crystal & symmetry & case & theory & remark & ΔE relative to the P-4m2 ordered structure (33% unlike pairs) [meV/atom] \\
\hline
ordered HgSe$_{0.5}$Te$_{0.5}$ & P-4m2 & P-4m2 configuration, 67% heteroatomic pairs & hybrid DFT (HSE06) & doubtful: it includes the strain energy of another functional's geometry & 2.701 \\